Calculated properties

alpha-Al2O3 (R-3c), C on Al's site, charge -1; r2SCAN; mean Bader charge on 3 O atoms at 1.4 Å from the defect centre: -1.40 e; mean Bader charge on 3 O atoms at 2.7 Å from the defect centre: -1.64 e; Bader charge on a single Al atom at 2.8 Å from the defect centre: 2.50 e; mean Bader charge on 3 Al atoms at 2.9 Å from the defect centre: 2.51 e; Bader charge on a single Al atom at 3.0 Å from the defect centre: 2.51 e; mean Bader charge on 3 O atoms at 3.0 Å from the defect centre: -1.67 e
OH-terminated α-cristobalite SiO₂(101) bearing 4.9 single Si–OH groups per square nanometer, surface O atom (bonded to Si; accepting 2 H bonds from O; 0.4 Å below the adsorbate-free surface's top heavy atom) beside reacted 1,3-dimethylimidazol-2-ylidene (turned into C5H9N2 (with H from the slab, with no bond to the surface)), coverage 0.61 per nm²; r²SCAN on r²SCAN+rVV10 geometries (remark: other products may be lower); atoms-in-molecules (AIM) charge on O in the ground state: -1.55 e; q_Bader(O) with the core hole (hole charge included): -0.87 e
rutile SnO2 (P42/mnm), interstitial H, charge +1; r2SCAN; Bader charge on a single O atom at 1.0 Å from the defect centre: -1.32 e; Bader charge on a single O atom at 2.1 Å from the defect centre: -1.29 e; mean Bader charge on 2 O atoms at 2.3 Å from the defect centre: -1.29 e; Bader charge on a single Sn atom at 2.4 Å from the defect centre: 2.56 e; mean Bader charge on 2 O atoms at 2.5 Å from the defect centre: -1.28 e; mean Bader charge on 2 Sn atoms at 2.6 Å from the defect centre: 2.56 e
RhAl (Pm3̄m, No. 221), Oᵢ migration, at the highest saddle for diffusion in three dimensions, O next to 3 Al and 2 Rh; r2SCAN; net Bader charge of oxygen: -1.55 e; oxygen atomic volume V from Bader partitioning: 9.6 Å³
InGaZnO4 (P2/m), Li on Zn's site next to interstitial H, Ga and Zn ordered in rows, charge 0, atom: O with 2 Ga at 1.87 Å, 1 Li at 1.90 Å and 1 Zn at 2.29 Å, 1.9 Å from the defect; r2SCAN; QTAIM atomic charge of O in the ground state: -1.33 e; Bader charge difference Δq of O (defective minus pristine crystal): -0.03 e
ordered Hf₀.₅Zr₀.₅O₂ (Pc, No. 7), Y(Zr), polar orthorhombic phase, Hf and Zr in alternate (001) planes, charge -1; r2SCAN; Bader charge on a single O atom at 3.5 Å from the defect centre: -1.33 e; Bader charge on a single Zr atom at 3.5 Å from the defect centre: 2.67 e; Bader charge on a single O atom at 3.6 Å from the defect centre: -1.32 e; Bader charge on a single Hf atom at 3.7 Å from the defect centre: 2.64 e
beta-Si₃N₄, nearest-neighbor C(Si)–O(N) pair, charge +1, on the N site with 3 Si at 1.73 Å, atom: O with 2 Si at 1.64 to 1.65 Å, part of the defect; r2SCAN; QTAIM atomic charge of O in the ground state: -1.64 e
Mo(110)-(2×1) with 0.5 ML of O in threefold hollow sites, surface O atom (bonded to 3 Mo, and to Si of the adsorbate; 0.3 Å above the adsorbate-free surface's top heavy atom) beside reacted SiF4 (split into F3Si (on O) and F (on Mo)), coverage 0.89 per nm²; r²SCAN on r²SCAN+rVV10 geometries (remark: other products may be lower); atoms-in-molecules (AIM) charge on O in the ground state: -1.44 e; q_Bader(O) with the core hole (hole charge included): -0.90 e